Calculated properties

formula & symmetry & functional & mass density [g/cm³] & formation energy with respect to competing phases [meV per atom] & cohesion energy [eV atom⁻¹] & electronic density of states at the Fermi level N(E$_{F}$) [per eV per atom] \\
\hline
Sc$_{2}$PdAg & No. 225 & DFT (r2SCAN) & 6.70 & 13 & 4.33 & 0.71 \\